Calculated properties

Crystal  Symmetry  Case  Method  Result
Ca3SiO  Pnma  B on Si's site, in the growth that favours it most  r²SCAN with HSE06 band edges  defect formation energy ΔH$_D$,q (q = +1, E$_F$ = E$_V$) 2.36 eV; defect formation energy ΔH$_D$,q (q = 0, E$_F$ = E$_V$) 2.19 eV; defect formation energy ΔH$_D$,q (q = -1, E$_F$ = E$_V$) 2.37 eV
Si  -  O in an interstitial position next to a substitutional Te impurity  hybrid DFT (HSE06)  binding energy of the complex for E$_F$ at the VBM (energy released on pairing) 0.13 eV; binding energy of the complex for E$_F$ at midgap (energy released on pairing) 0.13 eV; binding energy of the complex for E$_F$ at the CBM (energy released on pairing) 0.04 eV; binding energy of the complex for neutral pair from neutral constituents (energy released on pairing) 0.04 eV
(100)-oriented ScPd$_2$Zn$_2$ surface  C2/m, no. 12  top layer Pd, then 2 Zn  DFT (r2SCAN)  work function Φ 4.3 eV
Mg6Ga2N  Fm-3m  (111) surface, ending in Mg3Ga over N  DFT (r2SCAN)  surface formation energy 0.8 J/m²